Pb2SeS [R-3m] by r²SCAN+rVV10 -> static permittivity that screens a point charge 206.2
Rb2LiVO4 [Cmc21] by r2SCAN -> static permittivity that screens a point charge 7.4
CoSi3P3 [P21] by r2SCAN -> static permittivity that screens a point charge 19.6
triclinic Ge₇P₁₀Sr [P1] by r2SCAN -> static permittivity that screens a point charge 19.7